Computed values

* a single Cl adatom on bare WC(0001), ending in W: r2SCAN+rVV10 nearest-neighbour distance to W at the preferred adsorption site 2.49 angstrom, had at the global-minimum site (zero at the clean surface's outermost atom) 1.80 angstrom, atoms-in-molecules (AIM) charge at the lowest-energy site -0.63 e, absolute Hirshfeld spin moment of the adatom at its most stable site 0.00 μ_B
* single Co adatom on Cu(100) with 0.25 ML W substituted into the top layer: PBEsol (remark: a lower site may have been missed; the adatom is metastable, as it's lower once it enters or rearranges the surface; the adatom is partly embedded, or the surface buckles under it; the added element's arrangement is assumed) nearest-neighbour distance to W at the preferred adsorption site 2.17 angstrom, had at the global-minimum site (zero at the clean surface's outermost atom) 1.24 angstrom, atoms-in-molecules (AIM) charge at the lowest-energy site -0.11 e, absolute Hirshfeld spin moment of the adatom at its most stable site 1.04 μ_B